r²SCAN+rVV10 run on bare C54-phase TiSi₂(001), Cl atom (bonded to W) of intact adsorbed WCl5, adsorption density 0.64 nm⁻² (remark: the thin slab distorts; the surface is metastable, as it has a lower form; at best metastable, as a reacted form is lower) finished: Cl–W bond length = 2.38 Å, perpendicular height above the outermost heavy atom of the adsorbate-free substrate = 4.4 Å